Simulation summary

| Compound | Symmetry | System | Functional | Result |
|---|---|---|---|---|
| HfSiO4 | F-43m | -1.2% uniaxial strain along [110] | GLLB-SC | calculated minimum vertical band gap 9.473 eV |
| BiSbS4 | P1 | - | B1WC | calculated electronic band gap 1.71 eV |
| ZnCo2Zr | Fm-3m | - | PET-OMat-S (machine-learned potential) | B_0 151 GPa |
| Ag7Si2 | P-3m1 | - | DFT-PBEsol | density of states N(E) averaged over approximately E_F ± 0.2 eV 0.260 states/eV per atom |